DFT results

compound & system & functional & remark & ΔE_B(Ni 2p3/2) relative to the substrate line [eV] \\
\hline
clean Ni(111) surface & surface Ni atom (bonded to 9 Ni, and to C of the adsorbate; 0.1 Å above the adsorbate-free surface's top heavy atom; one of 6 alike) beside reacted Mo(CO)6 (split into C5MoO5 (on Ni) and CO (on Ni)), adsorbed at an areal density of 1.20/nm² & RPBE ΔSCF on r²SCAN+rVV10 geometries & its lab check passed, but had no case like this; other products may be lower; about the mean of a spin-split line & 0.08 \\